Task: estimate the r²SCAN+rVV10 result for a free-standing ZrO2 slab (parent phase: monoclinic P21/c, orientation: (001), cation layers: 6) (2×1 surface cell, unpassivated surfaces, 1 Nb_Zr and 1 N_O co-doping per 54 Å² supercell, dopants in the first (outermost) cation layer) (remark: not checked against measurements).
Answer: Nb dopant solution energy vs. monoclinic NbON taken in and monoclinic ZrO2 expelled -0.180 eV per Nb and doping-induced change in the vacuum level difference (dopant-side surface minus opposite surface) -0.29 eV

Q: What does PBEsol on r²SCAN+rVV10 geometries give for a free-standing HfO2 slab (parent phase: monoclinic P21/c, orientation: (001), cation layers: 6) ((2×1) slab cell, clean, 1 Nb-for-Hf and 1 N-for-O substitutions per 53 Å² surface unit cell, dopants at the slab centre) (remark: not checked against measurements)?
A: The Nb dopant solution energy vs. monoclinic NbON taken in and monoclinic HfO2 expelled is 0.572 eV per Nb and the magnitude of the doping-induced change in the vacuum-level step is 0.12 eV.